Calculated properties

We ran LAK ΔSCF on r2SCAN geometries on a Ga atom (neighbours O at 1.84, 1.87 and 1.87 Å; H at 1.62 Å; nearest metal Zn at 3.16 Å; 1.62 Å from the defect) at an O vacancy holding two H (charge 0; as two H on metals; the missing O was bonded to 2 In, 1 Ga and 1 Zn; nearest metals In at 2.0 Å, Ga at 2.3 Å, In at 2.5 Å, Zn at 2.5 Å and Zn at 3.4 Å) in amorphous InGaZnO4 with a low mass density of 4.75 g cm⁻³ (remark: not checked against measurements; a learned potential made the glass) and found that its ΔE_B(Ga 2p) with respect to the pristine-film Ga average is 0.11 eV.